Simulation summary

compound & system & theory & remark & result \\
\hline
α-cristobalite SiO2(101) with 4.9 single silanols per nm² & etch step (*O)3SiH + H2O(g) → (*O)3Si(OH) + H2(g) (H2O replacing H), 1.63 nm² cell & r2SCAN+rVV10 & - & E_HOMO of the reacted slab (E_vac = 0, any gas product removed) -8.31 eV; bottom of the slab's unoccupied states relative to vacuum at the end of the step, with any evolved gas removed -1.59 eV; change in outward dipole moment per cell after the reaction step and removal of any gaseous product, relative to the surface before the step -0.15 e Å \\
Si(111), with one H on each top Si atom & etch step (*Si)3Si(NH2) + HCl(g) → (*Si)2SiCl(NH2) + *SiH (HCl breaking the Si-Si back bond), 1.15 nm² cell & r2SCAN+rVV10 & its k-points omit Γ, so the gap may be too wide & position of the slab's highest filled level prior to reaction, with the vacuum level set to zero -4.80 eV; E_LUMO (slab, before reaction, vs. vacuum) -3.37 eV \\